Simulation summary

Task: estimate the VASP (PBE) result for a 3-micrometre layer of Al₃InP₄ containing 1 × 10¹⁵ dopant atoms per cubic centimetre.
Answer: reverse breakdown voltage 162 V, electron ionization threshold energy 2.89 eV and electron drift velocity v_d at breakdown 0.703 10⁷ cm/s

Task: estimate the PBE bands corrected to HSE06 with PBE electron-phonon scattering, in energy-diffusion and device equations result for a layer of lonsdaleite-structure carbon of thickness 10 µm containing 2×10¹⁵ dopant atoms per cm³.
Answer: reverse breakdown voltage 2560 V

Q: What does VASP (mBJ) give for 0.59 µm of AlIn3As4, doped to 1e15 cm⁻³?
A: The reverse breakdown voltage is 22.4 V, the base-10 logarithm of the tunnel current density at breakdown is -7.73 A/cm², the electron ionization threshold energy is 2.99 eV and the electron drift velocity v_d at breakdown is 0.423 10⁷ cm/s.

Q: What does PBE bands corrected to HSE06 with PBE electron-phonon scattering, in energy-diffusion and device equations give for 10 um 4H-Al₃GaN₄ (dopant conc. 8E+15 cm-3)?
A: The reverse breakdown voltage is 3950 V and the peak electric field at breakdown is 4.79 MV/cm.

Task: estimate the VASP (PBE) result for a 20 µm, 2×10¹⁵ cm⁻³ doped 3C-BN drift region.
Answer: reverse breakdown voltage 6300 V, electron drift velocity v_d at breakdown 1.68 10⁷ cm/s and ionization threshold energy of holes 6.45 eV

Q: What does PBE bands corrected to HSE06 with PBE electron-phonon scattering, in energy-diffusion and device equations give for a 20-µm-thick wurtzite GaN drift layer doped at 4×10¹⁵ cm⁻³?
A: The reverse breakdown voltage is 2220 V and the peak electric field at breakdown is 1.89 MV/cm.

Q: What does diode avalanche simulation with ionisation coefficients from HSE06-matched PBE bands and PBE phonons give for a 0.8-micrometre layer of AlAs containing 5 × 10¹⁵ dopant atoms per cubic centimetre?
A: The reverse breakdown voltage is 38.6 V.

Task: estimate the PBE bands corrected to HSE06 with PBE electron-phonon scattering, in energy-diffusion and device equations result for a 20 um, 1.4E16/cm3 doped 3C-AlGaN₂ drift region.
Answer: reverse breakdown voltage 1700 V and peak electric field at breakdown 3.14 MV/cm

Q: What does VASP (mBJ) give for BP (4H polytype, thickness 10 µm, dopant density 1E+16 cm-3)?
A: The reverse breakdown voltage is 462 V and the field at which the electron impact ionization coefficient reaches 10⁴ cm⁻¹ is 1.34 MV/cm.

Task: estimate the VASP (PBE) result for a 1-micrometre layer of GaP containing 1 × 10¹⁵ dopant atoms per cubic centimetre.
Answer: reverse breakdown voltage 41.2 V, electron drift velocity v_d at breakdown 0.737 10⁷ cm/s and field giving 10⁴ impact ionizations per hole per centimeter 0.376 MV/cm

Task: estimate the VASP (mBJ) result for a 10 um, 1E16/cm3 doped 3C-SiC drift region.
Answer: reverse breakdown voltage 619 V, peak electric field at breakdown 1.47 MV/cm and field at which the electron impact ionization coefficient reaches 10⁴ cm⁻¹ 1.52 MV/cm

Task: estimate the Quantum ESPRESSO (PBE) result for a 20 µm, 6×10¹⁵ cm⁻³ doped 3C-AlGaN₂ drift region.
Answer: reverse breakdown voltage 2210 V, peak electric field at breakdown 2.34 MV/cm, base-10 logarithm of the tunnel current density at breakdown -7.16 A/cm² and field at which the electron impact ionization coefficient reaches 10⁴ cm⁻¹ 3.22 MV/cm

Task: estimate the PBE bands corrected to HSE06 with PBE electron-phonon scattering, in energy-diffusion and device equations result for a 2H-AlGa₃N₄ layer (20 µm, 2.4e16 cm⁻³ doping).
Answer: reverse breakdown voltage 1100 V and peak electric field at breakdown 3.27 MV/cm

Q: What does VASP (mBJ) give for a 0.5-micrometre layer of GaIn₃AsP₃ containing 1 × 10¹⁵ dopant atoms per cubic centimetre?
A: The reverse breakdown voltage is 27.1 V, the base-10 logarithm of the tunnel current density at breakdown is -12.9 A/cm², the electron ionization threshold energy is 3.08 eV and the electron drift velocity v_d at breakdown is 0.499 10⁷ cm/s.

Q: What does diode avalanche simulation with ionisation coefficients from HSE06-matched PBE bands and PBE phonons give for a 0.7-micrometre layer of Al₃InAsP₃ containing 1 × 10¹⁵ dopant atoms per cubic centimetre?
A: The reverse breakdown voltage is 46.8 V.

Task: estimate the diode avalanche simulation with ionisation coefficients from HSE06-matched PBE bands and PBE phonons result for a 0.5-micrometre layer of AlGa₂InAs₄ containing 1 × 10¹⁵ dopant atoms per cubic centimetre.
Answer: reverse breakdown voltage 19.8 V

Task: estimate the Quantum ESPRESSO (PBE) result for 20 um 4H-B₂AsP (dopant conc. 4E+15 cm-3).
Answer: reverse breakdown voltage 702 V, peak electric field at breakdown 1.01 MV/cm and field at which the electron impact ionization coefficient reaches 10⁴ cm⁻¹ 1.29 MV/cm

Task: estimate the VASP (mBJ) result for a 1-micrometre layer of Al₄As₃Sb containing 1 × 10¹⁵ dopant atoms per cubic centimetre.
Answer: reverse breakdown voltage 48.0 V, electron ionization threshold energy 3.15 eV and field giving 10⁴ impact ionizations per hole per centimeter 0.590 MV/cm

Q: What does PBE bands corrected to HSE06 with PBE electron-phonon scattering, in energy-diffusion and device equations give for a 16-µm-thick wurtzite Al₂GaInN₄ drift layer doped at 2×10¹⁵ cm⁻³?
A: The reverse breakdown voltage is 4000 V.

Q: What does VASP (PBE) give for a 1.5-micrometre layer of GeSi containing 1 × 10¹⁵ dopant atoms per cubic centimetre?
A: The reverse breakdown voltage is 31.7 V, the electron drift velocity v_d at breakdown is 0.838 10⁷ cm/s and the field giving 10⁴ impact ionizations per hole per centimeter is 0.227 MV/cm.

Q: What does diode avalanche simulation with ionisation coefficients from HSE06-matched PBE bands and PBE phonons give for a 0.96-micrometre layer of Al₂AsSb containing 1 × 10¹⁵ dopant atoms per cubic centimetre?
A: The reverse breakdown voltage is 39.1 V.

Task: estimate the VASP (PBE) result for a 20 µm, 4×10¹⁵ cm⁻³ doped 3C-AlN drift region.
Answer: reverse breakdown voltage 4040 V, peak electric field at breakdown 2.88 MV/cm, base-10 logarithm of the tunnel current density at breakdown -12.8 A/cm² and ionization threshold energy of holes 3.97 eV

Q: What does VASP (mBJ) give for 20 um 4H-B₄AsP₃ (dopant conc. 7E+15 cm-3)?
A: The reverse breakdown voltage is 670 V, the peak electric field at breakdown is 1.31 MV/cm and the field at which the electron impact ionization coefficient reaches 10⁴ cm⁻¹ is 1.47 MV/cm.

Q: What does VASP (mBJ) give for a 0.68-micrometre layer of AlInP₂ containing 1 × 10¹⁵ dopant atoms per cubic centimetre?
A: The reverse breakdown voltage is 51.0 V, the electron ionization threshold energy is 3.42 eV and the electron drift velocity v_d at breakdown is 0.565 10⁷ cm/s.

Task: estimate the VASP (PBE) result for 20 µm of 2H-Al2AsP, doped to 4e15 cm⁻³.
Answer: reverse breakdown voltage 308 V and ionization threshold energy of holes 2.66 eV

Task: estimate the VASP (PBE) result for a 1.4-micrometre layer of Ga₄AsP₃ containing 1 × 10¹⁵ dopant atoms per cubic centimetre.
Answer: reverse breakdown voltage 52.9 V and electron ionization threshold energy 2.76 eV

Task: estimate the VASP (PBE) result for a 20-µm-thick wurtzite BN drift layer doped at 3.7×10¹⁵ cm⁻³.
Answer: reverse breakdown voltage 7570 V, peak electric field at breakdown 4.79 MV/cm and ionization threshold energy of holes 7.24 eV

Task: estimate the VASP (mBJ) result for 1 µm of In2AsP, doped to 2e15 cm⁻³.
Answer: reverse breakdown voltage 38.2 V, base-10 logarithm of the tunnel current density at breakdown -6.16 A/cm², electron ionization threshold energy 3.02 eV, electron drift velocity v_d at breakdown 0.460 10⁷ cm/s and field giving 10⁴ impact ionizations per hole per centimeter 0.359 MV/cm